First-principles data

According to r2SCAN meta-GGA, substitutional carbon on the oxygen site in monoclinic O2Zr (No. 14) (remark: C_O(+6) may not be converged) has a metastable (6+/5+) defect level above the top of the valence band of 2.19 eV.